CAl4F6O (R3m) by DFT-LDA (remark: doubtful: it includes the strain energy of another functional's geometry) => enthalpy of formation -2.07 eV atom⁻¹
Ti4NbCo5 (P4/mmm), (100) in-plane biaxial strain of -1.6% by GGA-PBEsol => lattice constant c 15.21 angstrom, crystallographic density D_x 7.606 g/cm³, average nearest-neighbor distance 2.509 angstrom, smallest first-neighbour distance of titanium 2.439 angstrom, longest Ti–X distance (X = first-shell neighbor) 2.529 angstrom, strain component in the direction normal to (100) 2.302 %
RbBaCl3 (P4/mbm) by GGA-PBEsol => m_e* 0.46 m_0
Co3PtPd3Al (C2/c) by BEEF-vdW (remark: doubtful: it includes the strain energy of another functional's geometry) => enthalpy of formation -0.11 eV atom⁻¹
TaW3Cu2 (Cmmm), uniaxial strain ε = +1.5% along [010] by MVS => calculated electronic band gap 0.00 eV
Ba2Zn7Cd (P-4m2) by SCAN => calculated electronic band gap 0.00 eV
Pb2Sn6Se7S (Cm), (010) in-plane biaxial strain of -1% by r2SCAN+rVV10 => longest Se–X distance (X = first-shell neighbor) 3.174 angstrom, strain component in the direction normal to (010) 0.643 %
barium fluorozirconate (Fm-3m), (110) in-plane biaxial strain of -2.25% by GGA-PBEsol => threshold energy for strong absorption (10 per micrometer) 7.468 eV, reflectivity at 589 nm 3.273 %, RI at 589 nm 1.442, absorption index k at 589 nm 0.000, RI at 193 nm 1.663, absorption index k at 193 nm 0.000